Computed values

## 4H-silicon carbide, P_C–F_i, 4H polytype, charge 0, on the C site with 4 Si at 1.88 to 1.90 Å, atom: Si with 3 C at 1.87 to 1.90 Å, 1 F at 2.01 Å and 1 P at 2.18 Å, 2.0 Å from the defect
PBEsol ΔSCF on r2SCAN geometries results
remark: such values missed their lab check; the frozen core may make Si's shifts 10 to 20% too large
ΔEB(Si 2p) relative to the same site in the perfect lattice: 0.01 eV
Si 2p binding energy minus its site-averaged value in the defect-free lattice: 0.03 eV

## wurtzite gallium nitride [P63mc], Cd_Ga–V_N, net spin 0 μB at charge +2 and 1 μB at charge +1
DD-r2SCAN results
remark: one charge is never the lowest (negative U)
charge-state transition level (2+/+) referenced to the VBM: 0.88 eV
charge-state transition level (2+/+) under the CBM: 2.81 eV

## the reaction CHOH* → COH* + H* on Al/Co-terminated CoAl(110)
rev-vdW-DF2 results
remark: not checked against measurements
reaction energy relative to isolated adsorbed species, without coadsorbate interactions: -0.98 eV

## glassy InGaZnO4, O atom (bonded to 3 In and 1 Zn; 3.35 Å from the defect) at interstitial H (charge -1; as H on metal; nearest metals Zn at 1.6 Å, Zn at 1.7 Å, Zn at 3.0 Å, Ga at 3.1 Å and Zn at 3.2 Å)
HSE06 on r2SCAN geometries results
remark: such values missed their lab check; a learned potential made the glass; usually not the lowest form at this charge
¹⁷O C_Q: 2.76 MHz

## Br-adsorbed Ag(100) (θ = 0.8 Br/nm², initially adsorbate-free surface), 1.33 nm² cell
r2SCAN+rVV10 results
remark: this method missed its lab check on level shifts
electronic work function: 4.51 eV
work function change upon surface modification: 0.24 eV

## interstitial H near the interface of HfO2/SiO2 on Si0.75Ge0.25(001) strained to Si, 0.7 Å into the amorphous SiO2 from interface 4, the lower (001) face of Si0.75Ge0.25 against SiO2, bonded to 1 O at charge +1, bonded to 1 Si at charge -1
HSE06 results
remark: one site in one model; shallow levels aren't counted; its depth differs with its charge
thermodynamically stable charge state for EF at the Si0.75Ge0.25 valence band maximum: 1 e
charge state with the lowest formation energy for EF at the CBM of Si0.75Ge0.25: -1 e

## H3PO4-promoted aqueous-phase hydrolysis of the Si-N linkage in the Si(NH2)3-N(CH3)2 cluster representing SiCN, 3 further explicit waters, etchant at 1 mol/L, associative path
PBE0-D3(BJ)/SMD//B3LYP-D4 results
remark: this method missed its lab check; probably overstates the barrier, as another protonated group would leave first; ωB97M-V's Si-N barriers are far below those from measured etch rates
Gibbs free energy of activation ΔG‡ at 25 °C for the greatest climb from the reactants or any previously reached minimum (whether or not on the path): 81.2 kJ mol⁻¹
log10 of the per-bond transition state theory rate in s⁻¹ at 25 °C in 1 M etchant: -1.4

## isolated system of one neutral silicon atom and one neutral arsenic atom, lowest electronic state found, relative to the separate atoms
scalar-relativistic MP2 results
remark: not checked against measurements
pair potential V(r) at r = 1.1 Å: 49.08 eV
pair potential V(r) at r = 1.2 Å: 31.99 eV
pair potential V(r) at r = 1.3 Å: 20.05 eV
pair potential V(r) at r = 1.4 Å: 11.69 eV
pair potential V(r) at r = 1.5 Å: 5.939 eV
pair potential V(r) at r = 1.6 Å: 2.089 eV

## amorphous Ta2O5 surface bearing 4.7 OH groups per nm², reaction [C4H9S]* + HfCl4 → Cl* + [C4H9S]HfCl3 at a full inhibitor layer of butanethiol (bound by BuSH + OH* → C4H9S* + H2O; 3.1 per nm²), 1.27 nm² cell
optB88-vdW//r2SCAN+rVV10 results
remark: not checked against measurements; a lower path may exist; from a constrained structure, not a true saddle; one patch of a glass that a learned potential made; the products lie above the transition state; the slab has a lower form; the top may be a constrained point on the way into the layer
ETS relative to the separated reactants: -0.45 eV

## β-Si3N4(0001) with 6.0 Si-H and 6.0 NH per nm², band of the Si-H stretch of SiH bonded to three N (9 modes per cell), 1.5 nm² cell
PBEsol results
mean length of the bonds involved in the stretch: 1.495 Å

## gaseous PtF3, 10 Pa in 100 Pa of N2
unimolecular rate theory on ωB97M(2)//PBE0-D3(BJ) results
remark: the same calculation in ωB97M-V missed its lab check on main-group rates; spin-orbit coupling is treated only roughly
decadic logarithm of the maximum total rate coefficient for single-step unimolecular decomposition in s⁻¹ at 100 °C: -18.3
decadic logarithm of the maximum total rate coefficient for single-step unimolecular decomposition in s⁻¹ at 200 °C: -12.1
decadic logarithm of the maximum total rate coefficient for single-step unimolecular decomposition in s⁻¹ at 300 °C: -8.0
decadic logarithm of the maximum total rate coefficient for single-step unimolecular decomposition in s⁻¹ at 400 °C: -5.3
temperature at which the upper bound on the total single-step unimolecular decomposition rate constant reaches 0.01 s⁻¹: 580 °C

## additional magnesium atom in the amorphous In2O3 matrix, charge +2, mean over cells
r2SCAN results
remark: not checked against measurements; a learned potential made the glass
Em for migration 10 Å away from the lowest-energy site: 2.04 eV